Q: What does GGA-PBEsol give for Bi substituting for In (site 2 of 2) in Sc9In3N2 (P-3m1) (1 in 6)?
A: The electronic density of states near the Fermi level (within about 0.4 eV) is 0.830 states/eV per atom.

Task: estimate the r2SCAN meta-GGA result for a substitutional Ir impurity at the Si site in orthorhombic SiS₂ (1-in-16 replacement) (remark: doubtful: it includes the strain energy of another functional's geometry).
Answer: energy of substitution 3.3 eV